Computed values

1. TiWRhAl3 (Amm2): DFT (PBEsol) bulk modulus K 168 GPa
2. ZrWSe4 (P2/m): rVV10 bulk modulus K 41 GPa
3. Na2LiAs (P63/mmc): DFT (PBEsol) bulk modulus K 27 GPa
4. Sr4MgO5 (I4/mmm): DFT (PBEsol) bulk modulus K 94 GPa
5. Na2CdSiSe4 (I-4): DFT (PBEsol) bulk modulus K 26 GPa
6. Ba2SrSb2 (P-3m1): PET-OMat-S+D3(BJ) (machine-learned potential) bulk modulus K 28 GPa
7. In5P2As2Sb (R3m): PET-MAD-S 1.6 (machine-learned potential) bulk modulus K 56 GPa
8. Sr3S2Se (P-3m1): PET-MAD-S 1.6 (machine-learned potential) bulk modulus K 50 GPa
9. RuPtCuAl3 (I4/mmm): DFT (PBEsol) bulk modulus K 183 GPa
10. TaNbSiC3 (P3m1): DFT (PBEsol) bulk modulus K 209 GPa
11. Ba2Bi2O2Se3 (C2/m): DFT (PBEsol) bulk modulus K 42 GPa
12. B2PN (I-42d): DFT-LDA bulk modulus K 252 GPa